First-principles data

When rhombohedral Co$_5$Pt$_2$Pd (R3m, rhombohedral) is calculated with EAM (force field), the incompressibility is 195 GPa. When tetragonal YTi$_2$Rh$_2$ (I4/mmm, tetragonal) is calculated with optB88-vdW, the N(E) within ~0.4 eV of E$_F$ is 0.908 states/eV per atom. When a (001)-oriented surface of monoclinic Eu$_5$Pd$_2$ (C2/c, monoclinic) (slab thickness = 7.6 Å) is calculated with r2SCAN, the surface energy is 0.74 J/m^2. We ran PBEsol on aluminum at the silicon position (Al$_{Si}$) in tetragonal TiNb$_2$Si$_2$ (P4/mbm, tetragonal) (substituted fraction x = 1/12) and found that its substitution energy is 1.15 eV. When the (100) surface of KBiO2 (C2/c) (12.8 Å film) is calculated with PBEsol, the E$_{vac}$ − E$_{VBM}$ is 5.22 eV. When Zr2NiS4 (Cm) is calculated with r2SCAN, the heat of formation is -1.59 eV atom⁻¹. We ran HSE06 on a (010)-oriented surface of monoclinic PbCd$_3$S$_4$ (Cm, monoclinic) (slab thickness = 10.5 Å) and found that its E$_{vac}$ − E$_{VBM}$ is 5.72 eV. We ran LDA on a neutral Ar interstitial in Ca2MnBr6 (P-31m) (27-atom cell) and found that its net spin magnetization integrated over the cell is 15 μ_B and its largest local magnetic moment (spin contribution) is 4.255 μ_B.